Calculations on the calcium-vacancy pair (Ca_Hf–V_O) in monoclinic hafnium oxide (on the O site with 3 Hf neighbours at a mean 2.08 Å, net spin 1 μB at charge +1 and 0 μB at charge 0) with DFT-HSE06 (remark: one charge is never the lowest (negative U); such values missed their lab check) yield an effective harmonic phonon energy of the q = +1 potential energy curve in the +1/0 configuration coordinate diagram of 28 meV, a Franck–Condon shift d_FC in charge state 0, from the geometry of charge state +1 of 1.39 eV, a Huang–Rhys factor in charge state 0, starting from the geometry of charge state +1 of 39, an effective harmonic phonon energy of the q = 0 potential energy curve in the +1/0 configuration coordinate diagram of 31 meV and an emission bandwidth at 0 K for electron capture by a center of charge +1 of 0.57 eV.